Task: estimate the RPBE on r2SCAN geometries result for Nb substituted at the Ni position in non-crystalline Ni50Ta50 (arithmetic mean over sites) (remark: not checked against measurements; a learned potential made the glass; only 2 sites gave a value; sites were chosen for an easy hop of the host's atom).
Answer: vacancy binding energy, E_b, with a neighbouring Ni vacancy (positive if attractive) 0.25 eV

Task: estimate the RPBE on r2SCAN geometries result for Si substituted at the Ni position in non-crystalline Ni50Zr50 (arithmetic mean over sites) (remark: not checked against measurements; a learned potential made the glass; only 2 sites gave a value; sites were chosen for an easy hop of the host's atom).
Answer: vacancy binding energy, E_b, with a neighbouring Ni vacancy (positive if attractive) 0.05 eV and hopping barrier to a neighbouring vacant Ni site 0.70 eV